Simulation summary

Calculations on amorphous silicon boron oxynitride (Si0.64B0.36O0.728N0.728) with r²SCAN with HSE06's shift (remark: a learned potential made the glass) yield a calculated optical band gap Eg from the Tauc plot of 5.07 eV and a refractive index at a wavelength of 633 nm of 1.714.
Calculations on amorphous silicon aluminum oxynitride (Si0.78Al0.22O0.299N1.061) with r²SCAN with HSE06's shift (remark: a learned potential made the glass) yield a calculated optical band gap Eg from the Tauc plot of 4.82 eV and a refractive index at a wavelength of 633 nm of 1.938.
Calculations on amorphous Hf0.5Lu0.5Ox with r²SCAN with HSE06's shift (remark: a learned potential made the glass) yield a calculated optical band gap Eg from the Tauc plot of 5.40 eV and a refractive index at a wavelength of 633 nm of 2.012.
Calculations on non-crystalline H0.45Si0.28C0.27 (mass density 2.255 g cm⁻³) with r²SCAN+rVV10 (remark: a learned potential made the glass) yield a Young's modulus of 140 GPa, an average bond distance of 1.875 Å, a formation energy relative to the pure elements of -0.0205 eV/atom and a pressure P of 7.1 GPa.
With DFT (r2SCAN), we obtain for amorphous Si0.5B0.22Mg0.18Al0.1Ox (remark: a learned potential made the glass) a static relative permittivity of 4.97.
Calculations on a-Se54.5As24Ge11.5Si10 with a learned potential yield a ρ_mass of 3.904 g/cm³, a number density of 32.57 atoms/nm³ and a mean coordination number ⟨r⟩ of 2.678.
Calculations on amorphous Si0.5Mg0.28Al0.22Ox with DFT (r2SCAN) (remark: a learned potential made the glass) yield a static relative permittivity of 6.73.
Calculations on B-Si-O-N glass (cation ratio B:Si = 70:30, N/(N+O) = 0.5) with r²SCAN with HSE06's shift (remark: a learned potential made the glass) yield a calculated optical band gap Eg from the Tauc plot of 5.01 eV and a refractive index at a wavelength of 633 nm of 1.686.